{"compound": "Cd5OS4", "space_group": "No. 119", "system": "fluorine replacing oxygen (FO)", "method": "r2SCAN with HSE06 band edges", "transition level ε(+1/0) measured from the VBM [eV]": 1.72, "donor ionization energy (+1/0) [eV]": 0.02}
{"compound": "monoclinic MnGeO3", "system": "(0 0 1)-oriented surface, O-terminated, with O and O beneath, from the bulk band edges", "method": "r2SCAN+U", "ionization potential (IP) [eV]": 5.86}
{"compound": "rock-salt PbSe", "space_group": "Fm-3m", "system": "La on Pb's site, in the growth that favours it most", "method": "r2SCAN+rVV10 with HSE06 band edges", "remark": "further charges may be stable", "defect formation energy E^f for a mid-gap Fermi level [eV]": -0.14}
{"compound": "Mg2Si", "space_group": "No. 225", "system": "magnesium vacancy (VMg), in the growth limit that most favours this defect", "method": "r2SCAN with HSE06 band edges", "defect formation energy E^f for a mid-gap Fermi level [eV]": 1.60}